Calculated properties

TlPbCsCl<sub>6</sub> in P312; DFT-LDA (remark: doubtful: it relaxed to a cell whose proportions differ from the given one's by over 8%); bulk modulus 12 GPa
RhLa<sub>2</sub> in P-3m1; DFT (PBEsol); bulk modulus 24 GPa
In<sub>2</sub>PSb in R3m; DFT-LDA; bulk modulus 55 GPa
Al<sub>2</sub>Ru<sub>4</sub>NbTi in P4/mmm; PET-OMAD-S (machine-learned potential); bulk modulus 215 GPa
AgBa2TlI6 in R3; PET-MAD-S 1.6 (machine-learned potential); bulk modulus 17 GPa
Ga<sub>2</sub>RhRu in P4/mmm; PET-OMAD-S (machine-learned potential); bulk modulus 201 GPa
AuZrGe<sub>2</sub> in P4/mmm; PET-OMAD-S (machine-learned potential); bulk modulus 120 GPa
RhScSe in F-43m; DFT-LDA; bulk modulus 136 GPa
NbBiPb<sub>2</sub>O<sub>6</sub> in R3; rVV10; bulk modulus 79 GPa
NaHSe in P21/m; AM05; bulk modulus 18 GPa
ZnMoBa<sub>2</sub>N in P4/mmm; SevenNet-l3i5 (machine-learned potential); bulk modulus 56 GPa
Co<sub>2</sub>NbMg in P4/mmm; DFT (PBEsol); bulk modulus 126 GPa